Formula  System  Method  Remark  Surface energy (mean of both faces, relative to the crystal and free O2 at 0 K) [J m-2]  Total energy referenced to the bulk monoclinic (P21/c) crystal and isolated O₂ molecules at T = 0 K [meV per cation]  Relative energy (vs. this slab's lowest-energy structure found) [meV per cation]  Absolute difference in E_vac between the top and bottom surfaces [eV]
freestanding (100)-oriented tetragonal ZrO₂ (P42/nmc) thin film with a thickness of 8 cation layers  Miller indices based on a 3.6 × 3.6 × 5.2 Å unit cell, each surface carrying 1 extra O in peroxide form per 37 Å² cell  r2SCAN+rVV10  not checked against measurements; it may have no barrier to the lower form; only metastable  1.8  595.8  65  0.00